{"compound": "trigonal HfTi₂C₂N", "space_group": "#164", "method": "PW91", "remark": "doubtful: it includes the strain energy of another functional's geometry", "formation enthalpy [eV/atom]": -1.18}
{"compound": "monoclinic PtPd₂IrSi₄", "space_group": "#6", "method": "MACE-MPA-0 (machine-learned potential)", "formation enthalpy [eV/atom]": -0.64}